First-principles data

crystal & symmetry & system & functional & N(E) within ~0.2 eV of EF [states/eV per atom] \\
\hline
LiPdH(110) slab & P4/mmm, No. 123 & 9.7 Å film & r2SCAN+SOC & 0.183 \\